First-principles data

1. the reaction AlI* → Al* + I* on Mo(321): harmonic transition-state theory on r2SCAN+rVV10//rev-vdW-DF2 (remark: the same calculation in rev-vdW-DF2 missed its lab check on barriers) log10 of the forward rate constant in s⁻¹ (200 °C) 11.2, log10 of the forward rate constant in s⁻¹ (300 °C) 11.3, log10 of the forward rate constant in s⁻¹ (400 °C) 11.5, log10 of the backward rate constant in s⁻¹ (300 °C, per site at unit coverages) 8.0, log10 of the reaction probability per collision from the gas (300 °C) 0.0
2. the reaction CH3C(C)C(C)CHCHCC* + O* → CH2C(C)C(C)CHCHCC* + OH* on Ru(0001): harmonic transition-state theory on rev-vdW-DF2 (remark: this method missed its lab check on barriers) log10 of the forward rate constant in s⁻¹ (200 °C, per site at unit coverages) -0.2, log10 of the forward rate constant in s⁻¹ (300 °C, per site at unit coverages) 2.1, log10 of the forward rate constant in s⁻¹ (400 °C, per site at unit coverages) 3.6, log10 of the backward rate constant in s⁻¹ (300 °C, per site at unit coverages) 7.2